Computed values

Q: What does r2SCAN give for 21R-silicon carbide (+3.6% strain along the [1-100] axis, no transverse cell relaxation)?
A: The avg. NN distance r<sub>NN</sub> is 1.896 angstrom, the shortest Si–neighbor distance in the first coordination shell is 1.894 angstrom and the first-shell Si bond distance (max.) is 1.933 angstrom.

Q: What does PBEsol give for rhombohedral KNaLiSb (#160) (lattice parameters set to KNaLiAs values)?
A: The avg. NN distance r<sub>NN</sub> is 2.967 angstrom and the avg. NN distance at the Sb site (6 neighbors) is 2.859 angstrom.

Task: estimate the r2SCAN result for tetragonal Ni<sub>2</sub>AuGa (#123) (+2.4% biaxial strain in (001), no Poisson relaxation).
Answer: avg. NN distance r<sub>NN</sub> 2.643 angstrom, shortest Ga–neighbor distance in the first coordination shell 2.643 angstrom and first-shell Ga bond distance (max.) 2.754 angstrom

Q: What does r2SCAN give for Pb2ScNbO6 (Fm-3m) (on the lattice of Pb2AlNbO6)?
A: The avg. NN distance r<sub>NN</sub> is 2.105 angstrom and the avg. NN distance at the Sc site (6 neighbors) is 1.994 angstrom.

Q: What does PBEsol give for Mo3W3Pt2 (R32) (on the lattice of Ta3Mo3Pt2)?
A: The avg. NN distance r<sub>NN</sub> is 2.598 angstrom and the avg. NN distance at the W site (14 neighbors) is 2.933 angstrom.

Task: estimate the r2SCAN+rVV10 result for trigonal ZrTaSe<sub>2</sub>Te<sub>2</sub> (#156) (lattice parameters set to ZrPtSe<sub>2</sub>Te<sub>2</sub> values).
Answer: avg. NN distance r<sub>NN</sub> 2.724 angstrom and avg. NN distance at the Ta site (6 neighbors) 2.733 angstrom

Task: estimate the r2SCAN result for rhombohedral Hg<sub>3</sub>ZnSTe<sub>3</sub> (#160) (+2.4% biaxial strain in (11-20), no Poisson relaxation).
Answer: avg. NN distance r<sub>NN</sub> 2.627 angstrom, shortest S–neighbor distance in the first coordination shell 2.352 angstrom and first-shell S bond distance (max.) 2.750 angstrom

Task: estimate the r2SCAN+D3(BJ) result for monoclinic HfZrSe<sub>2</sub>Te<sub>2</sub> (#8) (+3% biaxial strain in (100), no Poisson relaxation).
Answer: avg. NN distance r<sub>NN</sub> 2.765 angstrom, shortest Zr–neighbor distance in the first coordination shell 2.709 angstrom and first-shell Zr bond distance (max.) 2.934 angstrom